Calculated properties

Calculations on a shorted capacitor of wurtzite Al0.67Sc0.33N (0001) between Pt(111) electrodes (8 cation planes thick, ordered alloy with zigzag chains of the rarer cation, fcc Pt strained to fit the film, abrupt single-domain model, with Ru in place of the metal of the electrode's first plane at its top interface, polarized away from the top interface) with r2SCAN+rVV10 (remark: not checked against measurements; an electrode reconstructed) yield an out-of-plane electric field in the film (negative when opposite to the polarization) of 3.6 MV/cm. Calculations on a wurtzite ZnO(0001) capacitor with shorted MoSi2(110) electrodes (8 cation planes, tetragonal MoSi2 under the strain needed to match the film, sharp single-domain model) with PBEsol on r2SCAN+rVV10 geometries (remark: not checked against measurements; the electrode is strained by up to 5.6%; carriers spilled into the film in r2SCAN+rVV10, so barriers and fields reflect a pinned band edge, not the interface) yield an out-of-plane electric field in the film (negative when opposite to the polarization) of 3.8 MV/cm. With r2SCAN+rVV10, we obtain for (001)-oriented polar orthorhombic ZrO2 (space group Pca2_1) between short-circuited (110)-oriented molybdenum electrodes (8 cation planes thick, bcc Mo strained to fit the film, abrupt single-domain model, polarization counted from cubic fluorite, with 1 O removed for each outermost cation at its top interface, polarized away from the top interface) (remark: not checked against measurements) an out-of-plane electric field in the film (negative when opposite to the polarization) of 1.1 MV/cm. Calculations on a shorted capacitor of polar (Pca21) Hf0.5Zr0.5O2 (001) between Mo(110) electrodes (8 cation planes thick, ordered alloy, bcc Mo strained to fit the film, abrupt single-domain model, polarization counted from cubic fluorite, with 1/2 H added for each outermost cation at its top interface, polarized toward the top interface) with TASK on r2SCAN+rVV10 geometries (remark: not checked against measurements) yield an out-of-plane electric field in the film (negative when opposite to the polarization) of 1.8 MV/cm. Calculations on a shorted HfO2 FeCAP (Pca21 phase, (001) orientation) with RhAl(110) on both sides (single-domain slab with 8 cation planes, RhAl in the CsCl structure strained to fit it, atomically abrupt interfaces, polarization measured from the cubic fluorite structure) with PBEsol on r2SCAN+rVV10 geometries (remark: not checked against measurements) yield an out-of-plane electric field in the film (negative when opposite to the polarization) of 3.5 MV/cm. Calculations on a shorted capacitor of polar (Pca21) Hf0.5Zr0.5O2 (001) on Ti-ended TiN(111) and under Mo(110) (8 cation planes thick, ordered alloy, rock-salt TiN and bcc Mo strained to fit the film, abrupt single-domain model, polarization counted from cubic fluorite, polarized toward the top interface) with LDA on r2SCAN+rVV10 geometries (remark: not checked against measurements) yield an out-of-plane electric field in the film (negative when opposite to the polarization) of 3.1 MV/cm. With LDA on r2SCAN+rVV10 geometries, we obtain for a shorted capacitor of wurtzite AlN (0001) between Ru(0001) electrodes (8 cation planes thick, hcp Ru strained to fit the film, abrupt single-domain model, with 1 N added for each outermost cation at its top interface, polarized toward the top interface) (remark: not checked against measurements) an out-of-plane electric field in the film (negative when opposite to the polarization) of 0.6 MV/cm. Calculations on a shorted MIM capacitor with a wurtzite Al0.67Sc0.33N(0001) dielectric and W(110) electrodes (8 cation planes thick, ordered alloy with zigzag chains of the rarer cation, bcc W strained to fit the film, abrupt single-domain model, with 2/3 N added for each outermost cation at its top interface, polarized toward the top interface) with RPBE on r2SCAN+rVV10 geometries (remark: not checked against measurements) yield an out-of-plane electric field in the film (negative when opposite to the polarization) of 5.8 MV/cm.